Within HSE06 on r2SCAN geometries, an O atom (neighbours Ga at 2.04 Å (which has 5 O), In at 2.05 Å (5 O), In at 2.18 Å (6 O); 2.61 Å from the defect) at interstitial H (charge -1; as H on metal; nearest metals Zn at 1.7 Å, Zn at 1.7 Å, In at 2.6 Å, Ga at 3.3 Å and Zn at 3.3 Å) in a-InGaZnO4 (remark: such values missed their lab check; a learned potential made the glass; usually not the lowest form at this charge) is found to have a ¹⁷O NMR quadrupolar coupling parameter C_Q of -5.00 MHz and an asymmetry ηQ of the quadrupole coupling tensor of 0.67.